{"formula": "single Co adatom on the Cu_0.75Ni_0.25 top layer of Cu(100)", "xc": "transition-state theory on RPBE with r2SCAN+rVV10's prefactor", "remark": "not checked against measurements; the added element's arrangement is assumed", "single-path hopping rate in the most favourable direction at 25 °C [s⁻¹]": 0.12, "single-path hopping rate in the most favourable direction at 100 °C [s⁻¹]": 63, "single-path hopping rate in the most favourable direction at 250 °C [s⁻¹]": 79000, "single-path hopping rate in the most favourable direction at 400 °C [s⁻¹]": 4.1e+06}